DFT results

[r²SCAN] K6Au3Bi (space group Fm-3m): mean atomic volume = 53 Å3/atom
[r²SCAN] Pt2Co2V (space group I4/mmm): density ρ = 14.14 g/cc, cohesion energy = 5.39 eV/atom, electronic density of states at the Fermi level N(EF) = 0.768 per eV per atom
[r2SCAN+D3] MgVO2(OH)2 (space group P21/c): density ρ = 3.67 g/cc, energy above the convex hull of competing phases = 19 meV per atom
[r2SCAN+U, with Eu²⁺ and U = 5 eV] AuPtPd4Eu2 (space group P4/mmm): lowest empty 4f level in r2SCAN+U = 9.3 eV, energy position of the topmost occupied 4f state from r²SCAN+U = -0.4 eV
[HSE06] TlF-I (space group P4/nmm): computed electronic band gap = 2.5 eV
[r²SCAN] Ni2As (space group P-62m): magnetization M = 0.0 μB per atom
[PBE] Rh3Sn (space group I4/mmm): formation enthalpy = -0.3 eV/atom
[r²SCAN] CrNiK6S6 (space group Cm): mean atomic volume = 28 Å3/atom
[r2SCAN+rVV10] PaOF3 (space group Immm): mean atomic volume = 15 Å3/atom
[PBE] Sc2Co (space group I4/mcm): density ρ = 4.42 g/cc, energy above the convex hull of competing phases = 17 meV per atom, cohesion energy = 4.68 eV/atom, electronic density of states at the Fermi level N(EF) = 1.23 per eV per atom
[r2SCAN+rVV10] Hg3Au2S4 (space group I222), no spin: computed electronic band gap = 1.4 eV
[r²SCAN] Al6Cu3Ir (space group P3m1): density ρ = 6.06 g/cc, energy above the convex hull of competing phases = -5 meV per atom, cohesion energy = 4.48 eV/atom, electronic density of states at the Fermi level N(EF) = 0.16 per eV per atom